titanium antimonide (Ti₅Sb) (Cmmm)
functional: optB88-vdW
remark: doubtful: it includes the strain energy of another functional's geometry
enthalpy of formation: -0.20 eV atom⁻¹

NiLi6 (R-3m)
functional: RPA@r2SCAN
enthalpy of formation: 0.09 eV atom⁻¹

Al1 Ga1 N1 Sb1 (Pmc2₁)
functional: PET-OMat-S (machine-learned potential)
enthalpy of formation: -0.24 eV atom⁻¹

manganese bismuth oxide (MnBi₂O₆) (P3̄1m)
functional: DFT (PBEsol)
remark: not the ground state
enthalpy of formation: -1.07 eV atom⁻¹

Pt2 S3 Se3 Sn1 (P3m1)
functional: r2SCAN meta-GGA
remark: doubtful: it includes the strain energy of another functional's geometry
enthalpy of formation: -0.42 eV atom⁻¹

ordered SnS₀.₅Te₁.₅ (P3̄m1)
functional: rev-vdW-DF2
enthalpy of formation: -0.18 eV atom⁻¹

niobium silicide (NbSi₂) (P6/mmm)
functional: DFT (PBEsol)
enthalpy of formation: -0.18 eV atom⁻¹
experiment: NbSi2 (P6222): formation enthalpy -32.1 kcal/mol (298 K)

Re2 S7 Te1 W2 (Pm)
functional: DFT-LDA
enthalpy of formation: -0.76 eV atom⁻¹

strontium lead zirconium oxide (SrPbZr₃O₈) (Cm)
functional: DFT (PBEsol)
enthalpy of formation: -3.03 eV atom⁻¹

Ta4Mo3 (R3m)
functional: PET-OMAD-S (machine-learned potential)
enthalpy of formation: -0.11 eV atom⁻¹

Hg1 Li2 Se3 Si1 Te1 (Cm)
functional: HSE06 hybrid DFT
remark: doubtful: it includes the strain energy of another functional's geometry
enthalpy of formation: -0.76 eV atom⁻¹

SrMoFeP2 (I-4m2)
functional: HSE06 hybrid DFT
enthalpy of formation: -0.72 eV atom⁻¹

Ca3Sb2P (P-62m)
functional: DFT (PBEsol)
enthalpy of formation: -0.97 eV atom⁻¹

TiRh2Al5 (Cm)
functional: DFT (PBEsol)
enthalpy of formation: -0.53 eV atom⁻¹

ordered Al₀.₅Ga₀.₅Te (Cm)
functional: PET-OMAD-S+D3(BJ) (machine-learned potential)
enthalpy of formation: -0.25 eV atom⁻¹

La2 O5 Se2 Ti2 (I4/mmm)
functional: MACE-MPA-0+D3(BJ) (machine-learned potential)
enthalpy of formation: -2.98 eV atom⁻¹

intermetallic CoPd₃Ni₄ (I4/mmm)
functional: PET-OMat-S (machine-learned potential)
enthalpy of formation: 0.03 eV atom⁻¹

Ti4CdSiC2 (P-6m2)
functional: HSE06 hybrid DFT
remark: doubtful: it includes the strain energy of another functional's geometry
enthalpy of formation: -0.79 eV atom⁻¹

intermetallic Zr₄Ti₂TaBi (Amm2)
functional: vdW-DF
remark: doubtful: it includes the strain energy of another functional's geometry
enthalpy of formation: 0.05 eV atom⁻¹

Hf2Si3Ge (Amm2)
functional: r2SCAN meta-GGA
enthalpy of formation: -0.53 eV atom⁻¹

calcium magnesium vanadium oxide (CaMgV₂O₇) (C2)
functional: r2SCAN meta-GGA
enthalpy of formation: -2.89 eV atom⁻¹

S2 Se2 Sn1 W1 (P3̄m1)
functional: HSE06 hybrid DFT
remark: doubtful: it includes the strain energy of another functional's geometry
enthalpy of formation: -0.26 eV atom⁻¹

B2 Ca1 Pb2 Se6 (C2/m)
functional: PET-OMat-S (machine-learned potential)
enthalpy of formation: -0.51 eV atom⁻¹

Ge1 O5 Sn1 Zn1 (C2/c)
functional: DFT (PBEsol)
enthalpy of formation: -1.63 eV atom⁻¹